DFT results

trigonal Ge1 Pb1 Si6 (P3m1) by DFT-PBE => formation energy from the elements 0.20 eV/atom
hexagonal I1 Ni2 P1 (P-6m2) by PET-OMat-S (machine-learned potential) => formation energy from the elements -0.06 eV/atom
rhombohedral Hf1 Se4 Sn1 (R-3m) by DFT-PBE => formation energy from the elements -0.60 eV/atom
PtCoNi6 (R-3m) by PET-OMat-S (machine-learned potential) => formation energy from the elements 0.07 eV/atom
ScInN2 (R-3m) by PET-MAD-S 1.6+D3(BJ) (machine-learned potential) => formation energy from the elements -1.16 eV/atom
tetragonal Ba1 In1 K1 P2 (P-4m2) by DFT (LDA) => formation energy from the elements -0.34 eV/atom
monoclinic Pb6 S2 Se3 Te1 (Cm) by DFT-PBEsol => formation energy from the elements -0.51 eV/atom
MgSnO2 (Pm) by DFT-r2SCAN (remark: doubtful: it includes the strain energy of another functional's geometry) => formation energy from the elements -1.95 eV/atom
hexagonal ordered ScIn0.5Ga0.5O3 (P-6m2) by DFT-PBE (remark: doubtful: it includes the strain energy of another functional's geometry) => formation energy from the elements -2.52 eV/atom
rhombohedral Be3 Mg1 S2 Te2 (R3m) by PBEsol+D3(BJ) => formation energy from the elements -0.73 eV/atom
tetragonal Al2 Co1 (I4/mmm) by DFT (LDA) => formation energy from the elements -0.47 eV/atom
hexagonal Ag6 Bi1 Sb1 (P-6m2) by DFT-r2SCAN (remark: doubtful: it includes the strain energy of another functional's geometry) => formation energy from the elements 0.16 eV/atom
orthorhombic Ge1 La1 Pt2 Si1 (Pmm2) by DFT-r2SCAN (remark: doubtful: it includes the strain energy of another functional's geometry) => formation energy from the elements -1.12 eV/atom
orthorhombic ordered Ga0.75Al0.25P0.75Sb0.25 (Pmm2) by DFT-r2SCAN => formation energy from the elements -0.43 eV/atom
rhombohedral Ta1 Ti1 (R-3m) by DFT-PBEsol => formation energy from the elements 0.15 eV/atom
orthorhombic La2 Pd1 Pt1 Si4 (Amm2) by MACE-MPA-0 (machine-learned potential) => formation energy from the elements -0.79 eV/atom